Calculated properties

perovskite SrZrO3 with 1 Zn for Zr and 2 Nb for Zr in 8 formula units (lowest arrangement found, stress-free, space group P-1) was studied in r²SCAN+rVV10 (remark: not checked against measurements), where its mean bond length of Sr equals 2.686 Å, its shortest bond of Sr equals 2.513 Å, its effective coordination number of Sr equals 8.4, its largest displacement of Sr from its ideal site equals 0.26 Å, its mean bond length of Zn equals 2.110 Å and its shortest bond of Zn equals 2.037 Å.
Within r²SCAN+rVV10, perovskite SrHfO3 with 4 Sn for Hf in 8 formula units (one quasi-random cell, stress-free, space group P-1) (remark: not checked against measurements) is found to have a mean bond length of Sr of 2.689 Å, a shortest bond of Sr of 2.517 Å, an effective coordination number of Sr of 8.4, a largest displacement of Sr from its ideal site of 0.16 Å, a mean bond length of Hf of 2.070 Å and a shortest bond of Hf of 2.064 Å.